Calculations on O vacancy near the amorphous HfO2/amorphous In3GaZn2O8 interface (a-In3GaZn2O8 side of interface 1, d = 6.4 Å) with r2SCAN meta-GGA (remark: one site in one model; a metastable level in HSE06; the glass itself may hold the carrier; the same calculation in HSE06 missed its lab check) yield a transition level above valence band of amorphous In3GaZn2O8 (+1/0) of 1.08 eV.
Calculations on O vacancy with added N near the amorphous Al2O3/amorphous In3GaZn2O8 interface (a-In3GaZn2O8 side of interface 1, d = 2.6 Å) with HISS (remark: one site in one model; a metastable level in HSE06; includes a wider rearrangement of the stack; the same calculation in HSE06 missed its lab check) yield a transition level above valence band of amorphous In3GaZn2O8 (0/-1) of 1.92 eV.